Computed values

hexagonal AcAgHg in P-6m2, no. 187 by r2SCAN -> permittivity at 633 nm (ε1) -14, permittivity at 633 nm (ε2) 13
tetragonal Zr12IrIn3 in P4/mmm, no. 123 by r2SCAN -> permittivity at 633 nm (ε1) -5.7, permittivity at 633 nm (ε2) 23
rhombohedral CaIn(BO3)2 in R-3, no. 148 by r2SCAN -> permittivity at 633 nm (ε1) 2.1, permittivity at 633 nm (ε2) 1.2
tetragonal TiRhIrIn in I-4m2, no. 119 by r2SCAN -> permittivity at 633 nm (ε1) 14, permittivity at 633 nm (ε2) 28
FeCoIr in I4mm by r2SCAN -> permittivity at 633 nm (ε1) -2.5, permittivity at 633 nm (ε2) 24
orthorhombic Au4Sb in Imma, no. 74 by r2SCAN -> permittivity at 633 nm (ε1) -8.7, permittivity at 633 nm (ε2) 23
cubic ScRu2Sb in Fm-3m, no. 225 by r2SCAN -> permittivity at 633 nm (ε1) 20, permittivity at 633 nm (ε2) 26
Ca2Zn3Al4Sn in P-4m2 by r2SCAN -> permittivity at 633 nm (ε1) 8.8, permittivity at 633 nm (ε2) 34
Sr7Nb6O21 in R-3 by r2SCAN -> permittivity at 633 nm (ε1) 2.8, permittivity at 633 nm (ε2) 0.11
orthorhombic Sc6Ru5Rh in Immm, no. 71 by r2SCAN -> permittivity at 633 nm (ε1) 4.3, permittivity at 633 nm (ε2) 8.6
Ba2Cu3AgAs4 in P-4m2 by r2SCAN -> permittivity at 633 nm (ε1) 3.3, permittivity at 633 nm (ε2) 4.4
Zr3NiPt2ZnAl2 in Amm2 by r2SCAN -> permittivity at 633 nm (ε1) 0.70, permittivity at 633 nm (ε2) 28